First-principles data

(NO)(PF6) (P1); BSE on r2SCAN; linear dichroism at the O 1s absorption edge 15.53 Mb; E_CBM − E_peak for the first O K-edge XANES peak (BSE) 8.0 eV
SbNOF6 (P-1); BSE on r2SCAN; linear dichroism at the O 1s absorption edge 15.13 Mb; E_CBM − E_peak for the first O K-edge XANES peak (BSE) 8.0 eV
Si2OS3 (P-31m); BSE on r2SCAN; linear dichroism at the O 1s absorption edge 2.32 Mb; E_CBM − E_peak for the first O K-edge XANES peak (BSE) -0.2 eV
Cs(OF2)(PF6) (P-1); BSE on r2SCAN; linear dichroism at the O 1s absorption edge 24.12 Mb; E_CBM − E_peak for the first O K-edge XANES peak (BSE) 8.8 eV
AlNOF4 (Cmcm); BSE on r2SCAN; linear dichroism at the O 1s absorption edge 13.78 Mb; E_CBM − E_peak for the first O K-edge XANES peak (BSE) 6.5 eV
CaAg2(O2)Br2 (C2/m); BSE on r2SCAN; linear dichroism at the O 1s absorption edge 14.04 Mb; E_CBM − E_peak for the first O K-edge XANES peak (BSE) 2.0 eV